| crystal | symmetry | case | theory | remark | result |
|---|---|---|---|---|---|
| AgCuCdSiS<sub>4</sub> | I-4, #82 | point defect Sb<sub>Cd</sub>, 1 in 4 | PBEsol | doubtful | total magnetization of the cell 0.185 Bohr magnetons; maximum site-projected spin moment 0.057 Bohr magnetons |
| LiInI<sub>4</sub>O<sub>12</sub> | P-1, #2 | nanosheet, 1 layer | rVV10 | - | E<sub>vac</sub> − E<sub>VBM</sub> 7.14 eV |
| Au-Ag-In compound Au<sub>3</sub>Ag<sub>4</sub>In<sub>2</sub> | C2/m, #12 | (001) facet, 8.2 Å film | r2SCAN+SOC | - | E<sub>vac</sub> − E<sub>F</sub> 4.59 eV |
| Sc-Ni-Zn compound Sc<sub>3</sub>NiZn<sub>2</sub> | Cmmm, #65 | - | r2SCAN | - | near-Fermi-level density of states (DOS, window half-width ≈ 0.2 eV) 0.669 states/eV per atom |
| Rb2SeCl6 | Fm-3m | neutral Rb interstitial, 36-atom cell | HSE06 | - | calculated energy of the lowest unoccupied state relative to the highest occupied state 1.393 eV; total magnetization of the cell 1 Bohr magnetons; maximum site-projected spin moment 0.439 Bohr magnetons |
| MgZnSi<sub>2</sub>O<sub>6</sub>(001) surface | C2/c, #15 | 9.9 Å film | HSE06 | - | calculated minimum vertical band gap 4.366 eV |
| Ir-Rh-Ni-Al compound Ir<sub>2</sub>RhNiAl<sub>4</sub> | P4mm, #99 | point defect Ni<sub>Ir</sub>[0] (8-fold site), 32-atom cell, from the pure elements | PBEsol | - | defect formation enthalpy ΔH<sub>f</sub> 0.69 eV |
| NiAs-type MgSe(10-10) surface | - | 10.0 Å film | HSE06 | - | conduction band minimum below the vacuum level 3.67 eV |
| Ni-In-Sn compound Ni<sub>4</sub>InSn<sub>6</sub> | I-42m, #121 | (100) facet, 10.1 Å film | HSE06 | - | calculated E<sub>g</sub> 0.00 eV |
| La2Ag3Zn4In | P-4m2 | neutral In-on-Ag antisite (5-fold site), 30-atom cell | r2SCAN | - | mean outward relaxation of the nearest neighbours around the defect 0.126 Å; maximum host-atom displacement Δr<sub>max</sub> 0.187 Å |
| titanium tungsten molybdenum sulfide Ti<sub>2</sub>WMoS<sub>8</sub> | Imm2, #44 | point defect H<sub>i</sub>[0], 24-atom cell | rVV10 | doubtful: the average over energy may be far from the value at the Fermi level itself, and can even change the other way | near-Fermi-level density of states (DOS, window half-width ≈ 0.4 eV) 0.290 states/eV per atom |
| Hf3AuCu2Zn3 | P31m | Ta substituting for Hf, 1 in 9 | r2SCAN-L | - | near-Fermi-level density of states (DOS, window half-width ≈ 0.4 eV) 0.560 states/eV per atom |